Computed values

We ran PBE on a neutral V_C center (site 2 of 3) in 6H-CSi (calculated in a cell of 48 atoms) and found that its mean radial displacement of the defect's first coordination shell (positive outward) is 0.011 Å and its greatest distance moved by any host atom is 0.086 Å.
We ran r2SCAN on a (11-20) slab of WC-type NW (thickness t = 7.1 Å) and found that its electron work function is 4.50 eV. As measured, NW (phase not stated) has a work function of 5 eV (capacitor top electrode material).